{"compound": "HCHO* → HCO* + H* step on the (0001) facet of Ru precovered with 1.3 DMBD per nm²", "system": "1.59 nm² cell, dmbd: 2,3-dimethylbutadiene", "method": "harmonic transition-state theory on r²SCAN+rVV10//rev-vdW-DF2", "remark": "the same calculation in rev-vdW-DF2 missed its lab check on clean surfaces' barriers; any barrier to entering the layer is left out", "log10 of the reactive sticking coefficient at 300 °C, neglecting site blocking by the layer": 0.0}